When the reaction O-H* + CoCp2 → O-Co(C5H5)* + CpH (first ligand exchange) on hydroxylated α-Al2O3 substrate, (0001) face, bridging OH site density 15.3 nm⁻² (cell cross-section 1.37 nm² parallel to the surface) is calculated with rev-vdW-DF2//r2SCAN+rVV10 (remark: not checked against measurements; includes a rearrangement after desorption; its electronic state is in doubt), the energy required to desorb the gaseous product is -0.28 eV.
We ran DFT-r2SCAN on a Zn atom (bonded to 4 O; 3.89 Å from the defect) at an O vacancy (charge 0; the missing O was bonded to 2 In and 1 Ga; nearest metals In at 1.9 Å, In at 2.0 Å, Ga at 2.9 Å, Zn at 3.9 Å and Zn at 4.0 Å) in reduced-density amorphous InGaZnO4 (ρ = 5.53 g cm⁻³) (remark: such values missed their lab check; a learned potential made the glass) and found that its ⁶⁷Zn quadrupole coupling C_Q (eQV_zz/h) is -7.2 MHz and its asymmetry parameter η of the electric field gradient tensor is 0.60.
When gaseous [Cu(triaz)]2 (triaz: 1,3-diisopropyltriazenido) is calculated with PBE0-D3(BJ), the d(Cu-N), centre to ligand is 1.879 Å, the central Cu atomic charge from intrinsic atomic orbitals is 0.50 e, the Bader charge of the central Cu atom is 0.53 e and the central atom–central atom distance is 2.441 Å.
When the reaction Mo(CO)6 → Mo(CO)5* + CO* at a full inhibitor layer of methanethiol (bound by MeSH → CH3S* + ½ H2; 7.8 per nm²) on bare Mo(110) (1.54 nm² cell, gas at 10 Pa) is calculated with transition-state theory on rev-vdW-DF2//r2SCAN+rVV10 (remark: not checked against measurements; from a constrained structure, not a true saddle; with estimated vibrations), the Arrhenius activation energy of the reaction from the adsorbed state at 250 °C is 1.05 eV, the log k (base 10, k in s⁻¹) for the surface reaction from the adsorbed state at 250 °C is -1.2, the decadic logarithm of the reverse reaction rate constant, k in s⁻¹, at 250 °C is 9.8 and the lg(r_f / s⁻¹) per site, reverse reaction excluded, T = 250 °C is -10.9.
We ran transition-state theory on r2SCAN+rVV10 on isopropoxodimethylaluminium adsorbed on a full inhibitor layer of (dimethylamino)trimethylsilane (bound by SiMe3(NMe2) + H* → SiC3H9* + C2H7N; 2.8 per nm²) on amorphous SiO2 surface with an OH density of 4.1 nm⁻² (cell footprint 1.45 nm², gas pressure set to 10 Pa) (remark: not checked against measurements; one patch of a glass that a learned potential made; the slab has a lower form; with estimated vibrations) and found that its common logarithm of the fraction of sites occupied by the intact molecule at equilibrium at 250 °C, disregarding reactions is -7.9.
We ran HSE06+rVV10 on r2SCAN+rVV10 geometries on single Fe atom on freestanding 1H-WSe2 monolayer with an Se divacancy formed by removing the top and bottom Se atoms of one column (remark: not checked against measurements; assumes that the spin changes freely; leaving the opening costs more) and found that its activation energy for penetration of the sheet from the site where it lands is 2.33 eV.
We ran HSE06 on r2SCAN geometries on a Ga atom (bonded to 5 O; 2.66 Å from the defect) at interstitial H (charge -1; as a hydroxyl; nearest metals Ga at 2.2 Å, Ga at 2.7 Å, Ga at 3.0 Å, Ga at 3.2 Å and Ga at 3.3 Å) in Ga2O3 in the amorphous state (remark: such values missed their lab check; a learned potential made the glass; metals trap two of the electrons, and in HSE06 such forms are almost never as stable as charge +1; includes a lasting rearrangement of the glass) and found that its ⁷¹Ga C_Q is 17.5 MHz.
We ran rev-vdW-DF2 on CH3O adsorbed on Ru(10-11) (0.93 nm² of surface per periodic cell) (remark: lies above a mixture of thinner and denser layers in rev-vdW-DF2) and found that its E_f/adsorbate (mean) at 11.9 per nm², gas references CH4, H2O and H2 is 1.19 eV.
We ran rev-vdW-DF2//r2SCAN+rVV10 on the reaction SiH3Cl(g) → SiH3* + Cl* (dissociative adsorption) at the two atoms of the upper terrace's last dimer (bare Si and bare Si) on otherwise H-terminated Si(001)-(2×1) with rebonded SB steps (cell cross-section 4.73 nm² parallel to the surface) (remark: r2SCAN+rVV10 missed its lab check on barriers) and found that its energy barrier measured from the adsorbed state is 0.16 eV, its E_TS relative to separated reactants is -0.15 eV, its reverse activation barrier E_a(rev) is 2.04 eV and its overall activation energy, largest rise from any state to a later one is 0.16 eV.
When Ge on Si's site next to interstitial O in β-Si3N4 (P63/m) (charge -1, spin 1/2, about C1 symmetry, nucleus: Si with 1 O at 1.76 Å and 4 N at 1.77 to 1.90 Å, 1.76 Å from the atom with the most spin) is calculated with PBEsol on HSE06 geometries (remark: this charge is never the stable one), the spin density integrated over the atom's Voronoi cell is -0.008 electrons.
We ran DFT-HSE06 on an N vacancy near the interface of Si3N4 on the polar faces of Al0.25Ga0.75N (0.8 Å into the Al0.25Ga0.75N from interface 2, the N face, (000-1), of Al0.25Ga0.75N against Si3N4, at a site bonded to 3 Ga + 1 Si) (remark: one site in one model; a metastable level; this method missed its lab check) and found that its ε(+2/+1) − E_VBM, a-Si3N4 is 0.00 eV and its CTL (+2/+1) depth below the a-Si3N4 CBM is 4.44 eV.
We ran DFT-r2SCAN on an O atom (bonded to 3 In and 1 Zn; 3.99 Å from the defect) at an O vacancy (charge 0; the missing O was bonded to 1 In, 1 Ga and 2 Zn; nearest metals Ga at 1.7 Å, In at 1.9 Å, Zn at 2.4 Å, Zn at 2.9 Å and Zn at 2.9 Å) in amorphous In-Ga-Zn-O (In:Ga:Zn = 3:1:2) (remark: not checked against measurements; a learned potential made the glass; includes a lasting rearrangement of the glass; with the core hole its sign may differ) and found that its initial-state O 1s binding energy relative to the average for oxygen in the defect-free film is 0.51 eV and its initial-state ΔBE(O 1s) vs. the same atom without the defect is 0.29 eV.
When tricarbonyl(trimethylenemethane)ruthenium adsorbed on a full inhibitor layer of (dimethylamino)trimethylsilane (bound by SiMe3(NMe2) + H* → SiC3H9* + C2H7N; 2.5 per nm²), less one molecule per cell, on amorphous HfO2 surface with an OH density of 6.7 nm⁻² (cell footprint 1.19 nm²) is calculated with rev-vdW-DF2//r2SCAN+rVV10 (remark: not checked against measurements; one patch of a glass that a learned potential made), the molecular adsorption energy (negative if bound) is -0.66 eV.
When a Ga atom (with a share of the trapped electrons; neighbours O at 1.92, 1.93 and 2.01 Å; nearest metal Zn at 2.44 Å; 1.61 Å from the defect) at an O vacancy (charge 0; the missing O was bonded to 1 Ga and 3 Zn; nearest metals Zn at 1.4 Å, Ga at 1.6 Å, Zn at 2.0 Å, Zn at 2.0 Å and Ga at 3.1 Å) in amorphous In-Ga-Zn-O (In:Ga:Zn = 1:3:2) is calculated with DFT-r2SCAN (remark: a learned potential made the glass), the change in atomic-sphere s occupancy Δn_s (same atom, with the defect minus without) is 0.12.
We ran rev-vdW-DF2//PBE0-D3(BJ) on the gas-phase reaction Ir(acac)(cod) → Ir(cod) + acac (acac: acetylacetonate, cod: 1,5-cyclooctadiene) (remark: not checked against measurements) and found that its heat of reaction, ΔH, at 298 K is 478.1 kJ mol⁻¹.
When the gas-phase dissociation GeHMeCl → GeHMe + Cl is calculated with PBE0-D3(BJ)//ωB97X-D3(BJ) (remark: not checked against measurements), the D_0 is 3.22 eV.